Computed values

crystal; space group; functional; result
monoclinic intermetallic Co2AgCu2; C2/m, no. 12; MACE-MPA-0 (machine-learned potential); "isotropic shear modulus μ (Hill approximation) 33.23 GPa; Hill-averaged Young's modulus 91.74 GPa; ν_VRH 0.381; longitudinal wave velocity of the polycrystalline aggregate 4.354 km s⁻¹; isotropic aggregate VS 1.912 km s⁻¹; θD^el 274.1 K"
orthorhombic ordered In0.25Ga0.75Sb0.25As0.75; Amm2, no. 38; PET-OMat-S (machine-learned potential); "isotropic shear modulus μ (Hill approximation) 28.20 GPa; Hill-averaged Young's modulus 71.17 GPa; maximum phonon frequency at Γ (simulation cell) 224.9 cm^-1; mixing energy relative to InGa3Sb4 and InGa3As4 in the Amm2 structure 42.33 meV atom⁻¹; ν_VRH 0.262; Vickers hardness (empirical model) 4.259 GPa"
cubic titanium niobium carbide TiNb3C4; Pm-3m, no. 221; MACE-MPA-0 (machine-learned potential); "isotropic shear modulus μ (Hill approximation) 189.5 GPa; Hill-averaged Young's modulus 472.8 GPa; mixing energy relative to TiC and NbC in the Fm-3m structure -16.31 meV atom⁻¹; ν_VRH 0.248; longitudinal wave velocity of the polycrystalline aggregate 8.983 km s⁻¹; isotropic aggregate VS 5.202 km s⁻¹"
cubic intermetallic Fe3Mo; Fm-3m, no. 225; EAM (force field); "isotropic shear modulus μ (Hill approximation) 87.96 GPa; Hill-averaged Young's modulus 231.2 GPa; maximum phonon frequency at Γ (simulation cell) 260.4 cm^-1; enthalpy of mixing ΔH_mix with respect to pure Im-3m molybdenum and Im-3m iron -22.18 meV atom⁻¹; ν_VRH 0.314"
rhombohedral intermetallic Cu4Al3; R-3m, no. 166; MACE-MPA-0 (machine-learned potential); "isotropic shear modulus μ (Hill approximation) 36.99 GPa; Hill-averaged Young's modulus 99.23 GPa; second-order elastic constant C11 161.4 GPa; second-order elastic constant C12 88.83 GPa; second-order elastic constant C13 72.39 GPa; second-order elastic constant C33 150.5 GPa"
Ge2Se3S; P1; MACE-MPA-0 (machine-learned potential); "isotropic shear modulus μ (Hill approximation) 7.68 GPa; Hill-averaged Young's modulus 18.96 GPa; maximum phonon frequency at Γ (simulation cell) 358.4 cm^-1"
Li4Fe4PAs3; Amm2; SevenNet-l3i5 (machine-learned potential); "isotropic shear modulus μ (Hill approximation) 22.35 GPa; Hill-averaged Young's modulus 60.13 GPa"
normal spinel magnesium orthostannate; -; GGA-PBE; "isotropic shear modulus μ (Hill approximation) 63.62 GPa; Hill-averaged Young's modulus 165.2 GPa; second-order elastic constant C11 184.4 GPa; second-order elastic constant C12 112.4 GPa; second-order elastic constant C44 93.11 GPa"
monoclinic ordered In0.75Al0.125Ga0.125N; Pm, no. 6; PET-MAD-S 1.6 (machine-learned potential); "isotropic shear modulus μ (Hill approximation) 65.93 GPa; Hill-averaged Young's modulus 172.3 GPa; maximum phonon frequency at Γ (simulation cell) 691.9 cm^-1; mixing energy relative to In3GaN4 and In3AlN4 in the Pm structure 0.155 meV atom⁻¹"
monoclinic ordered W0.5Mo0.5InAs; C2/m, no. 12; PET-OMat-S (machine-learned potential); "isotropic shear modulus μ (Hill approximation) 50.19 GPa; Hill-averaged Young's modulus 128.6 GPa; ν_VRH 0.281; longitudinal wave velocity of the polycrystalline aggregate 4.059 km s⁻¹; isotropic aggregate VS 2.241 km s⁻¹; θD^el 282.3 K"
monoclinic calcium titanium manganese oxide Ca2TiMn2O8; C2/m, no. 12; PET-OMat-S+D3(BJ) (machine-learned potential); "isotropic shear modulus μ (Hill approximation) 57.64 GPa; Hill-averaged Young's modulus 150.8 GPa; maximum phonon frequency at Γ (simulation cell) 674.4 cm^-1; mixing energy relative to Ca2Mn3O8 and Ca2Ti3O8 in the C2/m structure 26.18 meV atom⁻¹; ν_VRH 0.308; longitudinal wave velocity of the polycrystalline aggregate 7.307 km s⁻¹"
hexagonal TiSiC2; P6_3mc, no. 186; MACE-MPA-0 (machine-learned potential); "isotropic shear modulus μ (Hill approximation) 56.47 GPa; Hill-averaged Young's modulus 148.7 GPa; second-order elastic constant C11 293.4 GPa; second-order elastic constant C12 135.2 GPa; second-order elastic constant C13 114.3 GPa; second-order elastic constant C33 111.5 GPa"
La4Ag8MgIn3; Pm-3m; PET-MAD-S 1.6 (machine-learned potential); "isotropic shear modulus μ (Hill approximation) 7.85 GPa; Hill-averaged Young's modulus 22.60 GPa; maximum phonon frequency at Γ (simulation cell) 168.2 cm^-1; ν_VRH 0.440; longitudinal wave velocity of the polycrystalline aggregate 3.043 km s⁻¹; isotropic aggregate VS 0.995 km s⁻¹"
tetragonal intermetallic Pt5Au3; I4/mmm, no. 139; PET-OMAD-S (machine-learned potential); "isotropic shear modulus μ (Hill approximation) 39.20 GPa; Hill-averaged Young's modulus 111.3 GPa; maximum phonon frequency at Γ (simulation cell) 189.6 cm^-1; enthalpy of mixing ΔH_mix with respect to pure Fm-3m platinum and Fm-3m gold 60.58 meV atom⁻¹; ν_VRH 0.420; longitudinal wave velocity of the polycrystalline aggregate 3.696 km s⁻¹"
orthorhombic ordered ZnS0.4Se0.2Te0.4; Imm2, no. 44; GGA-PBE; "isotropic shear modulus μ (Hill approximation) 26.31 GPa; Hill-averaged Young's modulus 68.11 GPa"
Ta2WCN2; Amm2; PET-OMAD-S (machine-learned potential); "isotropic shear modulus μ (Hill approximation) 182.5 GPa; Hill-averaged Young's modulus 458.6 GPa; ν_VRH 0.257; longitudinal wave velocity of the polycrystalline aggregate 6.219 km s⁻¹; isotropic aggregate VS 3.559 km s⁻¹; θD^el 525.3 K"